First-principles data

HSEsol gives Ag2SnTe2 (space group #166) a theoretical E_g (direct) of 1.25 eV, a volumetric mass density of 7.19 g/cm^3 and an energy relative to competing phases of 33 meV/atom.
DFT-HSE06 predicts that cubic potassium hexachlorotellurate has a theoretical E_g (direct) of 3.42 eV.